## second transition state for Ti–O bond cleavage by aqueous Cl⁻ in the TiO2 cluster model Ti(OH)3-OTi(OH)3, 3 further explicit waters, etchant at 1 mol/L, a path on which the metal first binds the new group; at this point: Ti-O breaks
ωB97M-V/SMD//B3LYP-D4 results
Ti-O Wiberg bond order (bond to the leaving group): 0.03

## the third intermediate in the aqueous cleavage of the Ti-O bond of Ti(OH)F2-OTi(OH)3 (a cluster model of TiO2) by HF2⁻, 3 further explicit waters, etchant at 1 mol/L, a path on which the metal first binds the new group; at this point: with the bond whole and a new group other than water on the metal
ωB97M-V/SMD//B3LYP-D4 results
Ti-O Wiberg bond order (bond to the leaving group): 0.48
intrinsic atomic orbital charge on the central Ti: 1.63 e
intrinsic atomic orbital charge on the leaving O: -0.82 e